Simulation summary

La4Al3Ga in Cm | MACE-MPA-0 (machine-learned potential) (remark: doubtful: the cell and its end members may not have kept one structure) | energy of mixing from LaGa and LaAl in the Cmcm structure: -0.739 meV/atom